Simulation summary

scandium orthophosphate (space group No. 14)
functional: r2SCAN
average nearest-neighbor distance at the 6-coordinate P site: 1.736 angstrom